Computed values

Compound, System, Theory, Remark, Result
amorphous ternary oxide containing indium and gallium in a mole ratio of 1 to 2, "O atom (bonded to 1 In and 2 Ga; 2.70 Å from the defect) at interstitial H (charge -1; as H on metal; nearest metals In at 1.8 Å, Ga at 2.3 Å, Ga at 2.5 Å, In at 3.0 Å and In at 3.1 Å)", r2SCAN, such values missed their lab check; a learned potential made the glass; usually not the lowest form at this charge, ¹⁷O C_Q 5.59 MHz; electric-field-gradient (EFG) asymmetry η 0.40
amorphous ternary oxide containing gallium and zinc in a mole ratio of 1 to 1, "O atom (bonded to 1 Ga and 3 Zn at 1.91 to 2.08 Å), quenched sample no. 7, free of defects", LAK on r2SCAN geometries, such values missed their lab check; a learned potential made the glass, ¹⁷O C_Q 1.57 MHz